Calculated properties

Formula & Case & Functional & Remark & net atomic charge of H from Bader analysis [e] \\
\hline
an O vacancy holding one H in amorphous InGaZnO4 of low density (4.75 g/cm³) & charge 0, with H bonded to In at 1.86 Å, In at 2.02 Å, and 2.77 Å from the nearest O & r2SCAN & a learned potential made the glass & -0.46 \\